Calculated properties

We ran r2SCAN+rVV10 on a surface O atom (bonded to 2 Zr, and to Al of the adsorbate; 0.2 Å below the adsorbate-free surface's top heavy atom) beside the adsorbed product of the step O-H* + AlMe2(OiPr) → O-AlMe(OiPr)* + CH4 on hydroxylated monoclinic ZrO2(001), with 7.5 bridging OH per nm² (coverage 0.93 per nm²) (remark: the product may have lower forms) and found that its smallest bond length d(O–Zr) is 2.06 angstrom, its longest O-Zr bond distance is 2.15 angstrom and its interatomic distance of the O-Al bond (substrate to adsorbate) is 1.84 angstrom.